compound  space group  functional  remark  result
Ti2WS8  Pm  rev-vdW-DF2  -  average volume per atom 18.8 Å^3/atom
PdCs$_{2}$I$_{4}$  Immm, orthorhombic  r2SCAN+rVV10  -  net magnetic moment μ 0.00 Bohr magnetons per atom
chalcopyrite MgSiP2  I-42d  r2SCAN with independent particles and HSE06's gap, where absorption reaches 1 per μm  0.84 eV above the gap  photon energy at α = 1 × 10⁴ cm⁻¹ 2.84 eV
Cl4 Ir1 Nb1 O2  Cm  r2SCAN+rVV10  -  average volume per atom 19.1 Å^3/atom
AlZnPt  F$\bar{4}$3m, cubic  GGA-PBEsol  -  room-temperature resistivity 7.6 uOhm cm
Sr3Cd2  P4/mbm  r2SCAN, for the best-conducting or the mean polarisation  -  lowest plasmon energy for the most conductive or the average polarisation 8.33 eV
Al$_{2}$Ga$_{3}$Sc$_{3}$O$_{12}$  Ia$\bar{3}$d, cubic  r2SCAN meta-GGA  -  frequency shift per unit pressure of the highest Gamma-point phonon 4.33 cm⁻¹ per GPa; Grüneisen constant of the highest-wavenumber vibration at the Brillouin zone centre 0.97; Raman pressure coefficient ∂ω/∂p (highest-frequency Raman line) 4.33 cm⁻¹ per GPa; lowest mode Grüneisen parameter among Γ-point phonons above 50 cm⁻¹ 0.06; B (hydrostatic compression) 186 GPa; maximum zone-center phonon frequency without the nonanalytic correction 824 cm-1
gamma′-AlNi$_{3}$  Pm$\bar{3}$m, cubic  r2SCAN meta-GGA  -  square root of the Fermi-surface average of v_F² 4.17 10⁵ m/s; difference in squared plasma frequency (majority spin minus minority spin) 0.8 eV²
BiMgLi$_{2}$  Fm$\bar{3}$m, cubic  r2SCAN+rVV10  -  net magnetic moment μ 0.00 Bohr magnetons per atom
AcGaO3  R-3c  an optimally tuned hybrid with spin-orbit coupling  -  theoretical band gap 5.44 eV
InTlS$_{2}$  I4/mcm, tetragonal  HSE06+D3  -  heat of formation -0.63 eV per atom
3R-InAgO$_{2}$  -  HSE06 hybrid DFT  -  net magnetic moment μ 0.00 Bohr magnetons per atom
BiCa$_{3}$Sb  R$\bar{3}$, rhombohedral  r2SCAN meta-GGA  -  heat of formation -1.06 eV per atom
Mo$_{2}$V$_{2}$O$_{11}$  C2, monoclinic  r2SCAN+rVV10  -  heat of formation -2.26 eV per atom
Sn$_{2}$AlLiSb$_{4}$  I$\bar{4}$, tetragonal  r2SCAN+rVV10  -  theoretical band gap 0.53 eV
VLaGe$_{3}$  P6$_{3}$/mmc, hexagonal  r2SCAN meta-GGA  -  net magnetic moment μ 0.00 Bohr magnetons per atom